monoclinic LiTa3O8 (space group C2/c, monoclinic), W_Ta defect, 8f site at (0.24, 0.09, 0.75) / DD-RSH-CAM / transition level above valence band (-2/-3): 5.81 eV / transition level below conduction band (-2/-3): 0.27 eV
monoclinic SrSn3S4 (space group Pm, monoclinic), Gd_Sn defect, 1a (0.21, 0, 0.51) / HSE06 (remark: further charges may be stable; 4f levels left out) / transition level above valence band (+1/0): 1.08 eV / transition level below conduction band (+1/0): 0.00 eV
BaMoO3(SeO3) (space group P21/c), La on Ba's site / r2SCAN with HSE06 band edges (remark: further charges may be stable) / transition level above valence band (+1/0): 3.33 eV / transition level below conduction band (+1/0): 1.10 eV
rhombohedral Ba2SrTeO6 (space group R-3, rhombohedral), vanadium at the tellurium position / HSE06 (remark: further charges may be stable) / transition level above valence band (+1/-1): 1.85 eV / transition level below conduction band (+1/-1): 3.43 eV / transition level above valence band (-1/-2): 3.45 eV / transition level below conduction band (-1/-2): 1.83 eV
orthorhombic-I ZrO2, Al_Zr defect / DD-RSH-CAM / transition level above valence band (+2/+1): 1.73 eV / transition level below conduction band (+2/+1): 4.56 eV / transition level above valence band (+1/-1): 2.28 eV / transition level below conduction band (+1/-1): 4.01 eV
Mg4CdS5 (space group I-4m2), S on Cd's site / HSE06 / transition level above valence band (+2/+1): 0.35 eV / transition level below conduction band (+2/+1): 3.39 eV / transition level above valence band (+1/0): 1.08 eV / transition level below conduction band (+1/0): 2.66 eV / transition level above valence band (0/-1): 2.30 eV / transition level below conduction band (0/-1): 1.44 eV
CsHoCdTe3 (space group Cmcm), Cs vacancy / r2SCAN+rVV10 with HSE06 band edges (remark: 4f levels left out) / transition level above valence band (0/-1): 0.05 eV / transition level below conduction band (0/-1): 2.15 eV
NiAs-type BaO (space group P63/mmc), La on Ba's site / r2SCAN with HSE06 band edges (remark: further charges may be stable) / transition level above valence band (+1/0): 3.79 eV / transition level below conduction band (+1/0): 0.02 eV